We ran rev-vdW-DF2 on HfCrAlC in P-6m2 and found that its density of states within about 0.4 eV of the Fermi level is 0.598 states/eV per atom, its spin polarisation near the Fermi level is 23.63 % and its largest spin moment on one atom is 1.554 μB.